Compound; Space group; System; Theory; Computed E_gap [eV]
tetragonal La₃MgN; P4/mmm; at the lattice parameters of La₃ZnN; DFT (LDA); 0.00